First-principles data

Compound & Space group & Functional & High-frequency dielectric constant ε$_∞$ (r2SCAN) \\
\hline
MoSI & F-43m & DFT-r2SCAN & 8.70 \\
Li2SnTeO6 & Pnn2 & DFT-r2SCAN & 3.47 \\
CuVO3 & C2/c & DFT-r2SCAN & 8.46 \\
CsMg$_2$P$_3$O$_{10}$ & Pbcn & DFT-r2SCAN & 2.33 \\
BaGa$_2$Se$_4$ & Cccm & DFT-r2SCAN & 5.50 \\
Ba$_6$Mg$_7$F$_{26}$ & Immm & DFT-r2SCAN & 2.27 \\
AlGeSe & R$\bar{3}$m & DFT-r2SCAN & 7.56 \\
MgC$_{20}$N$_2$F$_{28}$ & P$\bar{1}$ & DFT-r2SCAN & 2.25 \\
XeNO3F & P21/c & DFT-r2SCAN & 2.83 \\
GaAlP2 & R3m & DFT-r2SCAN & 8.32 \\
Ba$_3$GeO$_4$ & Pmn2$_1$ & DFT-r2SCAN & 4.15 \\
BaLaGaO$_4$ & P2$_1$2$_1$2$_1$ & DFT-r2SCAN & 4.05 \\